| formula | space group | case | theory | result | expt. |
|---|---|---|---|---|---|
| SrMgRh<sub>2</sub>Ge<sub>2</sub> | P-3m1 | on the lattice of CaMgRh2Ge2 | r²SCAN | ρ<sub>ph</sub>(300 K) in the ab plane 13.26 μΩ-cm; phonon-limited resistivity along the c axis at 300 K 54.78 μΩ-cm; EPC constant λ 0.382; electronic mean free path at T = 300 K 8.149 nm | - |
| Mg<sub>6</sub>Ga<sub>2</sub>N | Fm-3m | - | r²SCAN | lattice constant a 8.561 angstrom; calculated density 3.169 g cm⁻³; nearest-neighbor distance averaged over all atoms 2.313 angstrom | - |
| AgAuNi<sub>10</sub> | C2/m | - | LDA | magnetic moment 0.4 μB per atom | - |
| monoclinic gallium(III) oxide | - | +1.2% biaxial strain in the (100) plane | GGA-PBEsol | static ε<sub>r</sub> 12 | unstrained Ga2O3 (β, monoclinic, C2/m): static permittivity 10 |
| PbTi<sub>2</sub>SnO<sub>6</sub> | Amm2 | +2.4% biaxial strain in the (001) plane | GGA-PBEsol | lowest optical-branch frequency at the BZ center (negative for an imaginary mode) 57.11 cm⁻¹ | - |
| chalcopyrite copper gallium disulfide | - | - | GGA-PBEsol | highest Γ-point phonon frequency of the simulation cell 356.4 cm⁻¹ | - |
| Y2ZrN3 | P-3m1 | at 12 GPa | MS-B86bl | average DOS within approximately ±0.2 eV of the Fermi level 0.175 states/eV per atom | - |
| MgAg4Sn | F-43m | - | r²SCAN | average DOS within approximately ±0.2 eV of the Fermi level 0.165 states/eV per atom | - |